Calculated properties

tetragonal Au2CuTe4V [P-42m] by DFT-PBEsol (remark: doubtful) → static εr 15
tetragonal Mg5SSe4 [I4/mmm], biaxial ε∥ = -0.75%, (001) plane by DFT-r2SCAN → static εr 17
tetragonal Bi2BrLaO4 [P4/mmm], +0.8% [100] uniaxial strain by r2SCAN+D3(BJ)-ATM → static εr 31
15R-SZn, uniaxial strain ∥ [11-20]: +3.6%, transverse dimensions constant by DFT-PBEsol → static εr 9; vs measured: unstrained SZn (β, F-43m): static permittivity 8.6 (300 K)
BaZrO3 [I4/mcm] by DFT-PBEsol → static εr 56; vs measured: BaZrO3 (cubic perovskite, Pm-3m): static permittivity 43
monoclinic AsBaCaLi2Sb [C2/m] by DFT-PBEsol (remark: doubtful: it relaxed to a cell whose proportions differ from the given one's by over 8%) → static εr 25
Na2HOBr [P21/m] by DFT-r2SCAN → static εr 7
Au2SbAsS4 [P1], -3% biaxial strain in the (010) plane by DFT-PBEsol (remark: doubtful) → static εr 22
tetragonal Br3ClF4Rb2Sc2 [I4mm] by DFT-r2SCAN → static εr 7
monoclinic AsP7Sr5 [Cm] by DFT-PBEsol (remark: doubtful) → static εr 19
YScV2O8 [I-4], -0.75% biaxial strain in the (001) plane by DFT-r2SCAN → static εr 20
Ruddlesden-Popper Ba2O4Zr [I4/mmm], at p = 3 GPa by DFT-r2SCAN → static εr 31
cubic BiBr3Sr3 [Pm-3m] by DFT-PBEsol → static εr 12
SrMg2P2O8 [R-3] by r2SCAN+D3(BJ) → static εr 10
orthorhombic BaHfS3 [Cmmm] by DFT-PBEsol (remark: doubtful) → static εr 54
tetragonal BiInO2S [P4mm], in the unit cell of BiGaO2S by DFT-PBEsol → static εr 22